r²SCAN run on BaCaIr2Ge6 in Amm2, no. 38, at a pressure of 3 GPa finished: V/N = 19.8 Å^3/atom
vdW-DF-cx run on Ba2PtO4 in Pbam, no. 55 finished: V/N = 15.9 Å^3/atom